* Y3Pd2Al in P4/mmm: r2SCAN+rVV10 density of states within about 0.2 eV of the Fermi level 0.570 states/eV per atom
* MnCu3Zn4 in P4/mmm: PBEsol density of states within about 0.2 eV of the Fermi level 0.348 states/eV per atom, spin polarisation near the Fermi level -19.46 %, largest spin moment on one atom 2.679 μB, magnetocrystalline anisotropy (positive for an easy axis) 0.048 meV/atom, magnetocrystalline anisotropy per volume (positive for an easy axis) 0.625 MJ/m³, orbital moment of the most magnetic element 0.013 μB
* Ag3Cu3Ga2 in Pmmm, #47: WC density of states within about 0.2 eV of the Fermi level 0.303 states/eV per atom
* TiP-type AsHf: PBEsol density of states within about 0.2 eV of the Fermi level 0.271 states/eV per atom
* Ge2RuZr2 in P4/mbm, #127, +1% uniaxial strain along [110], other dimensions held: HSE06 density of states within about 0.2 eV of the Fermi level 0.239 states/eV per atom, energy relative to the unstrained cell 1.779 meV/atom, uniaxial stress, positive in tension 3.255 GPa
* Ga6MgSc in P4/mmm, #123: SOGGA11 density of states within about 0.2 eV of the Fermi level 0.502 states/eV per atom
* MgZnPt6 in Fm-3m, -0.8% biaxial strain in the (111) plane: HSE06 density of states within about 0.2 eV of the Fermi level 0.711 states/eV per atom, energy relative to the unstrained cell 2.389 meV/atom, mean in-plane stress, positive in tension -3.385 GPa
* MnSe3Ta in P2_1/m, #11: rVV10 density of states within about 0.2 eV of the Fermi level 0.550 states/eV per atom, largest spin moment on one atom 3.192 μB
* Co7Pd in P-6m2, #187: PBEsol density of states within about 0.2 eV of the Fermi level 0.829 states/eV per atom, spin polarisation near the Fermi level -63.13 %, largest spin moment on one atom 1.648 μB
* Ru3Ti5 in P4/mmm, #123, +2.4% biaxial strain in the (100) plane: rev-vdW-DF2 density of states within about 0.2 eV of the Fermi level 0.753 states/eV per atom
* ordered Hf0.5Zr0.5SeTe in P-3m1, #164: LDA density of states within about 0.2 eV of the Fermi level 0.275 states/eV per atom
* RuCu3Al5 in I-4m2, -1.2% uniaxial strain along [100]: r2SCAN density of states within about 0.2 eV of the Fermi level 0.440 states/eV per atom, energy relative to the unstrained cell 0.914 meV/atom, uniaxial stress, positive in tension -1.422 GPa